First-principles data

K2FeGeTe4 in I-42m, tetragonal
functional: r2SCAN+rVV10
field gradient Vzz (K): 1.81 ×10²¹ V/m²
field gradient's asymmetry (K): 0.07
quadrupole coupling size (K): 2.64 MHz
highest NQR line (K): 1.32 MHz
field gradient Vzz (Fe): 12.5 ×10²¹ V/m²
field gradient's asymmetry (Fe): 0.62

TiCoNiRh in Pmmm, orthorhombic
functional: r²SCAN
field gradient Vzz (Rh): -6.31 ×10²¹ V/m²
field gradient's asymmetry (Rh): 0.27

Zr3Fe3CuGe2 in P-62m
functional: r²SCAN
field gradient Vzz (Zr): 1.55 ×10²¹ V/m²
field gradient's asymmetry (Zr): 0.97
quadrupole coupling size (Zr): 6.59 MHz
highest NQR line (Zr): 1.75 MHz
field gradient Vzz (Fe): 2.45 ×10²¹ V/m²
field gradient's asymmetry (Fe): 0.03

CaIn6Sn5 in Immm, orthorhombic
functional: r²SCAN
field gradient Vzz (Ca): -0.21 ×10²¹ V/m²
field gradient's asymmetry (Ca): 0.37
quadrupole coupling size (Ca): 0.209 MHz
highest NQR line (Ca): 0.044 MHz